ωB97M-V//ωB97X-D3(BJ) predicts that gaseous Rh(CH3N(CH3)NH)Cl2 has a multiplicity of the most stable spin state of 1.
ωB97M-V//ωB97X-D3(BJ) predicts that gaseous NiF2 has a multiplicity of the most stable spin state of 3.
ωB97M-V//ωB97X-D3(BJ) gives gaseous W(NHSi(OSiH3)3)Cl4 a multiplicity of the most stable spin state of 2.
ωB97M-V//ωB97X-D3(BJ) gives gaseous Co(NH2NH)(EtCp) a multiplicity of the most stable spin state of 2.
ωB97M-V//ωB97X-D3(BJ) gives gaseous VH(N(CH3)2)3 a multiplicity of the most stable spin state of 2.
ωB97M-V//ωB97X-D3(BJ) predicts that gaseous Ir(cyclo[CH2CH2CHCHCH2CHCHCH])Cp has a multiplicity of the most stable spin state of 2.
ωB97M-V//ωB97X-D3(BJ) predicts that gaseous Ir(SiClF2)Cl2 has a multiplicity of the most stable spin state of 3.
ωB97M-V//ωB97X-D3(BJ) predicts that gaseous Mo(NH2)Cl3 has a multiplicity of the most stable spin state of 3.
ωB97M-V//ωB97X-D3(BJ) predicts that gaseous RuHCl5 (remark: spin-contaminated; a species has a lower, rearranged form) has a multiplicity of the most stable spin state of 3.